fluorinated bixbyite In2O3(111), with 3.4 bridging F per nm², after replacing 1.1 O per nm² by 2 F each (1.78 nm² cell) was studied in r2SCAN+rVV10 (remark: from a provisional projection), where its bond-averaged F-In ICOHP for added F atoms with In coordination number 2 equals -3.30 eV and its average covalent bond order ICOBI between F and In for newly added F bonded to 2 In equals 0.31.
The (201) surface of HfSi [Pnma] (outer planes as cut: HfSi/Si/Si/HfSi at depths of 0.0/0.6/0.9/1.6 Å, axes: 6.9 × 3.8 × 5.2 Å) was studied in r2SCAN+rVV10//rev-vdW-DF2 (remark: not checked against measurements), where its surface formation energy (at mid-range chemical potentials) equals 2.96 J m⁻².
Within LAK on r2SCAN geometries, a Zn atom (bonded to 4 O; 3.53 Å from the defect) at an O vacancy (charge +2; the missing O was bonded to 1 In and 3 Zn; nearest metals Zn at 2.0 Å, Zn at 2.2 Å, Zn at 2.5 Å, In at 2.6 Å and Zn at 3.4 Å) in amorphous In-Zn oxide (In:Zn = 1:1) (remark: such values missed their lab check; a learned potential made the glass) is found to have a nuclear quadrupole coupling constant C_Q of ⁶⁷Zn of 18.1 MHz.
gaseous Ni(MeCp)H (name: hydrido(methylcyclopentadienyl)nickel) was studied in ωB97M-V//ωB97X-D3(BJ) (remark: not checked against measurements), where its IE_ad equals 7.67 eV and its E(neutral) − E(anion) at the anion's equilibrium geometry equals 1.53 eV.
Within r2SCAN + transition-state theory with r2SCAN vibrations, the Cu adatom on Al/Cu-terminated D513 Cu2Al3(10-10) (unreconstructed surface, lowest-energy termination) (remark: this method missed its lab check on pure metals' adatoms; its lowest form is Cu on Al's site plus Al adatom; a lower form of the defect may exist; this ideal face wouldn't be stable in equilibrium) is found to have a log10 of the defect diffusion coefficient along [010] in cm²/s at 300 °C of -10.4, a log10 surface mass diffusivity δD [cm³/s], stoichiometric crystal, [010] direction, 100 °C of -27.7, a log10 surface mass diffusivity δD [cm³/s], stoichiometric crystal, [010] direction, 300 °C of -21.4 and a log10 surface mass diffusivity δD [cm³/s], stoichiometric crystal, [010] direction, 400 °C of -19.7.
Within a mean-field microkinetic model on optB88-vdW//rev-vdW-DF2 (worse than guessing on published processes), Ru growth on Ru(0001) by thermal ALD with sequential exposures to (p-cymene)(trimethylenemethane)ruthenium and (CH3)2NNH2 (doses: 10 Pa for 2 s then 100 Pa for 10 s, with 5 s purges, cymene: p-cymene, tmm: trimethylenemethane) (remark: this model missed its lab check; the model has no sink for the precursor's carbon, so any that stays limits growth; self-limited growth, with solid C favoured) is found to have a net Ru growth per cycle at 400 °C of 0.29 atoms/nm².
Within ωB97M-V/SMD//B3LYP-D4 with no outer waters, the aqueous conversion of [VO(H3SiO4)(OH)(H2O)3]⁺ (distorted octahedral, singlet, ligand bound by 1 O, protonated at O ×3) to [VO(H3SiO4)(OH)(H2O)2]⁺ (square pyramidal, singlet, ligand bound by 1 O, protonated at O ×3) (balanced by liquid water; ligand, in any protonation state: silicate) (remark: not checked against measurements) is found to have a standard free energy change ΔG° at 25 °C of 13.4 kJ/mol.
Within transition-state theory on r2SCAN+rVV10, the reaction O-H* + HfCp2Me2 → O-Hf(C5H5)Me2* + CpH (HfCp2Me2 = bis(cyclopentadienyl)dimethylhafnium) at a full inhibitor layer of butanethiol (bound by BuSH + OH* → C4H9S* + H2O; 3.3 per nm²) on non-crystalline HfO2 with 6.7 surface OH groups per square nanometer (in-plane cell area 1.19 nm², pressure of the gas 10 Pa) (remark: not checked against measurements; a surface atom is drawn up, over an unknown barrier; an unconfirmed saddle; one patch of a glass that a learned potential made; the separated products may be too high; with estimated vibrations) is found to have a base-10 logarithm of the per-site net rate in s⁻¹ at 150 °C, assuming no competing reactions of -29.0, a base-10 logarithm of the per-site net rate in s⁻¹ at 250 °C, assuming no competing reactions of -24.0 and a base-10 logarithm of the per-site net rate in s⁻¹ at 350 °C, assuming no competing reactions of -20.5.
The Mg_Sc defect in L12 scandium trialuminide was studied in GGA-PBEsol (remark: not checked against measurements), where its trace of the relaxation volume tensor equals 2.4 Å³, its dE_f/dε for biaxial strain in the (001) plane, tension positive equals -22 meV/% and its ∂E_form/∂ε for [100] uniaxial loading with free lateral relaxation, tensile strain positive equals -9 meV/%.
Mo(CO)6* on hexagonal La2O3(0001) hydroxylated to 10.0 OH per nm² (adsorbed without dissociation, 0.83/nm²) was studied in r2SCAN+rVV10 (remark: not checked against measurements; one of several forms of this termination; the surface is metastable, as it has a lower form; a bond of the surface opens), where its energy of adsorption, negative when adsorption is favorable equals -1.34 eV.
*SiF4 → *SiF3 + *F on the Ni/Si-terminated NiSi(111) facet was studied in RPBE//rev-vdW-DF2, where its activation barrier relative to the adsorbed reactant equals 0.93 eV and its transition-state level on the energy profile, with the gas-phase reactant as zero equals 1.02 eV.
Within PBEsol (partly with r2SCAN force constants) + T-matrix and Boltzmann transport, Pt on C's site in 3C-SiC [F-43m] (charge +2, no free-carrier scattering, 1e20 defects/cm³) (remark: the same calculation in r2SCAN missed its lab check on dopants that give free carriers; from a small supercell, whose images affect the defect strongly) is found to have a mean phonon-defect scattering rate τ⁻¹ at 2 THz from the mass perturbation V_M alone of 5.7 ns⁻¹, a mean phonon-defect scattering rate τ⁻¹ at 3 THz from the mass perturbation V_M alone of 96 ns⁻¹, a mean phonon-defect scattering rate τ⁻¹ at 4 THz from the mass perturbation V_M alone of 820 ns⁻¹, a mean phonon-defect scattering rate τ⁻¹ at 6 THz from the mass perturbation V_M alone of 110 ns⁻¹, a mean phonon-defect scattering rate τ⁻¹ at 8 THz from the mass perturbation V_M alone of 65 ns⁻¹ and a mean phonon-defect scattering rate τ⁻¹ at 12 THz from the mass perturbation V_M alone of 95 ns⁻¹.